First-principles data

Calculations on Cr₃MnSn₂ (space group P4mm, no. 99) with rSCAN yield a density of electronic states g(E) within roughly 0.2 eV on either side of the Fermi level of 0.953 states/eV per atom.
Calculations on Heusler FeCo₂Ge (space group Fm-3m, no. 225) (uniaxially strained by +1.6% along [111]) with AM05+SOC yield a density of electronic states g(E) within roughly 0.2 eV on either side of the Fermi level of 1.087 states/eV per atom, a maximum local spin moment of 2.800 μ_B and a maximum magnitude of the site-projected orbital moment of 0.074 μ_B.
With r²SCAN, we obtain for Zr₂Zn₂Sn (space group Cmmm, no. 65) a density of electronic states g(E) within roughly 0.2 eV on either side of the Fermi level of 0.452 states/eV per atom, an intraband plasma frequency ω_p (isotropic average) of 3.103 eV and a bulk resistivity × MFP, directional mean of 22.39 10⁻¹⁶ Ω m².
Calculations on Y2ScInO (space group P4/mmm) with r²SCAN yield a density of electronic states g(E) within roughly 0.2 eV on either side of the Fermi level of 0.692 states/eV per atom, an intraband plasma frequency ω_p (isotropic average) of 3.598 eV, a basal-plane Drude plasma energy ħω_p of 3.658 eV, a ħω_p,c of 3.474 eV, a bulk resistivity × MFP, directional mean of 14.26 10⁻¹⁶ Ω m² and an in-plane ρ_0 × λ (⊥ c) of 14.19 10⁻¹⁶ Ω m².
With GAM, we obtain for Ni₂AgAl₃ (space group Cmmm, no. 65) a density of electronic states g(E) within roughly 0.2 eV on either side of the Fermi level of 0.318 states/eV per atom.
Calculations on Hf₂PtSSe₅ (space group P3m1, no. 156) (under an applied pressure of 4 GPa) with r²SCAN yield a density of electronic states g(E) within roughly 0.2 eV on either side of the Fermi level of 0.055 states/eV per atom.
Calculations on CoPt₄Ni (space group P4/mmm, no. 123) (uniaxially strained by +1.5% along [100]) with LDA yield a density of electronic states g(E) within roughly 0.2 eV on either side of the Fermi level of 1.431 states/eV per atom, a spin polarisation in the vicinity of the Fermi level of -30.66 % and a maximum local spin moment of 1.858 μ_B.
Calculations on Nb₃Sb (space group Pm-3n, no. 223) with LDA (VWN) yield a density of electronic states g(E) within roughly 0.2 eV on either side of the Fermi level of 0.595 states/eV per atom.